## GaSiO<sub>3</sub> in C2/c, #15
r²SCAN+rVV10 results
net magnetization: 0.00 μB per atom

## Zn<sub>2</sub>VN<sub>3</sub> in Cmc2<sub>1</sub>, #36
Boltzmann equation in r²SCAN results
fraction of the phonon thermal conductivity carried by interband tunneling at 300 K (r2SCAN BTE): 0.67 %
highest-to-lowest directional ratio of lattice thermal conductivity κ<sub>l</sub> at 300 K obtained by solving the BTE with r2SCAN force constants: 1.06
lowest directional κ<sub>L</sub> at 300 K (r2SCAN): 26.9 W/m·K
r2SCAN Boltzmann-equation mean phonon linewidth relative to frequency at 300 K: 1.28 %
average lattice thermal conductivity at 300 K from the Boltzmann transport equation with r2SCAN: 27.56 W/m·K

## (211) cubic boron phosphide surface
r²SCAN results
remark: may be polar
surface energy σ: 2.45 J/m^2

## Tl2Te3O7 in P-1
r²SCANh results
remark: without LO-TO splitting
maximum zone-center phonon frequency (no LO-TO splitting): 785 cm-1

## CrUO<sub>4</sub> (chromium uranate) in Pbcn, #60
r²SCAN results
bulk modulus K: 195 GPa

## PTeO<sub>5</sub> in Pnma, #62
G0W0@r²SCAN results
hot-electron lifetime at 2 eV (G0W0): 0.9 fs
single-shot GW inelastic MFP of excited electrons at 2 eV: 0.6 nm
single-shot GW inelastic MFP of excited electrons at 5 eV: 0.6 nm
G0W0 hole lifetime at 2 eV: 7.4 fs
hole IMFP at 2 eV (G0W0): 0.84 nm

## LuAuO2 in R-3m
DD-RSH-CAM with spin-orbit coupling results
calculated E<sub>gap</sub>: 3.97 eV

## MgHf<sub>5</sub>N<sub>6</sub> in C2/m, #12
r²SCAN results
net magnetization: 0.00 μB per atom

## Ti<sub>3</sub>PO<sub>2</sub> in P-3m1, #164
r²SCAN results
volume per atom: 11.7 A^3/atom

## TiP-type HfAs in P6<sub>3</sub>/mmc, #194
r²SCAN+rVV10 results
formation energy: -1.17 eV atom⁻¹

## (10-11) ZnScGaO<sub>4</sub> surface in R3m, #160
r²SCAN+rVV10 results
surface energy σ: 1.39 J/m^2

## BaC<sub>2</sub> (barium carbide) in C2/c, #15, (10-1) slab
r²SCAN results
ionization energy: 4.43 eV

## (11-20) ZnAlSbTe surface in R3m, #160
r²SCAN results
ionization energy: 5.23 eV

## KScP4O12 in C2/c
HSE results
calculated minimum vertical gap between the valence and conduction bands: 6.67 eV

## (20-1) Ca<sub>3</sub>Ag<sub>4</sub>Al<sub>7</sub> surface in C2/m, #12
r²SCAN results
work function Φ: 4.02 eV

## HfZrN<sub>2</sub> in P4/mmm, #123
r²SCAN results
formation energy: -1.91 eV atom⁻¹

## K<sub>2</sub>Ga<sub>4</sub>O<sub>7</sub> in P-31m, #162
PBE0 results
static dielectric constant: 10.6

## ThB<sub>2</sub>O<sub>5</sub> in C2/c, #15
r²SCAN results
lattice thermal conductivity along the a axis at 300 K from the Boltzmann transport equation with r2SCAN: 2.85 W/m·K
component of the lattice thermal conductivity tensor along b at 300 K (DFT-r2SCAN, BTE): 2.12 W/m·K
lattice contribution to the c-axis thermal conductivity at 300 K from Boltzmann transport theory at the r2SCAN level: 1.88 W/m·K
phonon MFP at 50% of cumulative κ<sub>L</sub> at 300 K from the Boltzmann transport equation with r2SCAN: 14.7 nm
lattice contribution to the thermal conductivity at 300 K (directional average, single isotope per element, r2SCAN + BTE): 2.32 W/m·K
four-phonon scattering rate of heat-carrying phonons normalized to their total rate at 300 K (Boltzmann equation, r2SCAN functional): 26.8 %

## Ce<sub>5</sub>Nb<sub>2</sub>O<sub>12</sub> in C2/m, #12
r²SCAN results
remark: the magnetic order is undecided
net magnetization: 0.21 μB per atom

## Y<sub>2</sub>ScGe<sub>2</sub> in P4/mbm, #127
linear response in r²SCAN results
electron-phonon coupling constant λ (r2SCAN): 0.60

## DyMg<sub>3</sub> in Fm-3m, #225
r²SCAN+rVV10 results
formation energy: -0.09 eV atom⁻¹

## Ba<sub>3</sub>P<sub>4</sub> in Fdd2, #43
r²SCAN+rVV10 results
shear modulus: 21 GPa
Young's modulus: 54 GPa

## SrBi<sub>2</sub>Te<sub>4</sub> in R-3m, #166
HSE results
calculated minimum vertical gap between the valence and conduction bands: 0.99 eV

## K<sub>2</sub>Pb<sub>2</sub>Ti<sub>2</sub>O<sub>7</sub> in P-3, #147
G0W0 with spin-orbit coupling results
calculated E<sub>gap</sub>: 4.75 eV